Compound, Space group, Case, Method, Remark, Result
Fr4TlBr5, #79, "(110) surface, slab thickness = 16.0 Å", r2SCAN, -, surface energy 0.15 J/m²
YInSe2, #160, "(11-20) surface, slab thickness = 4.0 Å", MACE-MPA-0 (machine-learned potential), -, surface energy 0.42 J/m²
MgHgI2, #166, "(11-20) surface, slab thickness = 8.2 Å", optPBE-vdW, "doubtful: the cells may differ in a second way, such as a distortion that only some of them made, so their differences needn't come from the stated change", ionization potential 5.60 eV
Mg3Cd3Zn2S8, P-4, "neutral Zn vacancy (site 1 of 2), 32-atom cell, from the pure elements", HSE06, doubtful: it includes the strain energy of another functional's geometry, formation energy 5.27 eV
Ca2GeS4, #70, "(001) surface, slab thickness = 3.8 Å", HSE06, -, calculated smallest direct gap 3.506 eV
Ni2GaP, #14, "(001) surface, slab thickness = 7.8 Å", BEEF-vdW, doubtful: it includes the strain energy of another functional's geometry, surface energy 1.62 J/m²
Nb3SiC, #63, "nitrogen substitutional on carbon, 1 in every 6 substituted", LDA, -, density of states within about 0.4 eV of the Fermi level 0.456 states/eV per atom
ε-FeSi, P213, "Li substituting for Si, 1 in 16", PBEsol, "doubtful: the moment doesn't fit the electron count, so bands are partly filled on this k-mesh", net spin moment of the cell 3.295 μB; largest spin moment on one atom 0.760 μB
ScCu9Al2, #12, "neutral copper vacancy (7-fold site), 36-atom supercell, elemental reference states", BEEF-vdW, doubtful: it includes the strain energy of another functional's geometry, formation energy -0.69 eV
Ti5Nb5Si6, #8, "neutral silicon vacancy (site 2 of 4), simulation box of 48 atoms", PBEsol, -, density of states within about 0.4 eV of the Fermi level 0.760 states/eV per atom
Cs2SeF4Cl2, #87, "oxygen substitutional on chlorine, 1 in every 8 substituted", PBEsol, -, mean distance from the doped site to its nearest neighbour 1.636 Å; change in volume per atom -5.007 %
MgZnO2, -, "(001)-oriented film, slab thickness ca. 12 Å, Miller indices {110} referred to the underlying cubic lattice", LDA, -, calculated smallest direct gap 1.228 eV
In3Al5N6P2, #156, "neutral aluminum vacancy (site 1 of 5), simulation box of 64 atoms", r2SCAN, -, largest shift of a host atom 0.304 Å
Li5NBr2, Immm, "(010) surface, 12.0 Å film", HSE06, -, electron affinity 1.59 eV
YNi3Zn2, #65, "neutral yttrium self-interstitial, simulation box of 36 atoms", HSEsol, -, density of states within about 0.4 eV of the Fermi level 0.444 states/eV per atom
Ge2Si10H3, -, free-standing 2D crystal, TM, -, electron affinity 3.86 eV
Ca2Mg3Pd, #166, -, HSE06, doubtful: it includes the strain energy of another functional's geometry, formation energy -0.32 eV per atom
ZrTi2Al5, I4/mmm, "Si substituting for Al (next to 8 Al and 4 Zr), 1 in 25", r2SCAN+SOC, -, substitution energy 0.19 eV
Al7P3AsSb3, R3m, "S substituting for P (site 2 of 3), 1 in 9", PET-OMat-S (machine-learned potential), -, substitution energy 0.19 eV
Ca3Au2AgIn3, #189, -, WC, doubtful: it includes the strain energy of another functional's geometry, formation energy -0.62 eV per atom
Hf6CuAs2, #189, -, PBEsol, -, elastic constant C33 194.7 GPa; elastic constant C44 97.28 GPa; Poisson's ratio (Hill average) 0.272; longitudinal speed of sound in a polycrystal 4.384 km/s; transverse speed of sound in a polycrystal 2.455 km/s; elastic Debye temperature 307.6 K
RuIr3, P63/mmc, "Mn substituting for Ru, 1 in 6", HSE12s, -, density of states within about 0.4 eV of the Fermi level 0.753 states/eV per atom; spin polarisation near the Fermi level 24.34 %; net spin moment of the cell 2.777 μB; largest spin moment on one atom 4.338 μB
Cd2Zn3HgS5Te, P1, -, HSE06, -, calculated band gap 2.02 eV
Ti2IrGe2, P4/mnc, "neutral H interstitial, 40-atom cell, from the pure elements", HSE06, doubtful: it includes the strain energy of another functional's geometry, formation energy 0.19 eV
CdI2-type SiS2, -, "selenium substitutional on silicon, 1 in every 9 substituted", r2SCAN+D3(BJ), -, substitution energy 3.00 eV
Zr2Co2Sn, #65, "(110) surface, slab thickness = 11.2 Å", HSE06, -, density of states within about 0.2 eV of the Fermi level 0.545 states/eV per atom
La3NPBi, #11, "(010) surface, slab thickness = 4.3 Å", r2SCAN, -, mean distance to the nearest neighbour 2.571 Å; distance between the film's outermost nuclei 3.606 Å; shortest distance between two atoms 2.155 Å
Zr2MoRh, P4/mmm, "W substituting for Mo, 1 in 8", HSE06, -, density of states within about 0.4 eV of the Fermi level 0.629 states/eV per atom
Nb4AsP3, Pc, "neutral P vacancy (site 2 of 3), 32-atom cell, from the pure elements", r2SCAN+D3(BJ)-ATM, -, formation energy 4.74 eV
Co2AlGe, Fm-3m, "Si substituting for Al, 1 in 8", BLYP, -, density of states within about 0.4 eV of the Fermi level 0.485 states/eV per atom; spin polarisation near the Fermi level 7.91 %; net spin moment of the cell 10.22 μB; largest spin moment on one atom 0.678 μB
ZrS, P4/nmm, "W substituting for Zr, 12.5% W", LDA, -, density of states within about 0.4 eV of the Fermi level 0.462 states/eV per atom
Mn2VS4, #12, -, HSE06, -, net magnetic moment 1.57 μB per atom